{"compound": "amorphous InGaZnO4", "system": "In atom (bonded to 5 O; 2.85 Å from the defect) at an O vacancy holding one H (charge +1; as H on metal; the missing O was bonded to 2 Ga and 1 Zn; nearest metals Ga at 1.8 Å, Zn at 2.0 Å, Ga at 2.8 Å, In at 2.9 Å and In at 3.4 Å)", "method": "LAK on r2SCAN geometries", "remark": "such values missed their lab check, which had only other elements; a learned potential made the glass; includes a lasting rearrangement of the glass", "quadrupole coupling C_Q of ¹¹⁵In [MHz]": -229}